PBEsol predicts that Al2 P1 Sb1 (Fdd2, orthorhombic) (I-42d-ordered) has an average volume per atom of 24.4 Å³ per atom.

LDA predicts that As1 In1 S2 (R3m, rhombohedral) (remark: doubtful: it relaxed to a cell whose proportions differ from the given one's by over 8%) has a calculated band gap E<sub>g</sub> of 0.06 eV.

HSE06 predicts that Bi1 Ca2 I1 (R-3m, rhombohedral) (using the Sr<sub>2</sub>BiI cell parameters) has a conduction-band effective mass of 0.17 m₀.

GAM predicts that Co9 Ga2 Zn1 (P4/mmm, tetragonal) (12 GPa) has an average volume per atom of 11.0 Å³ per atom.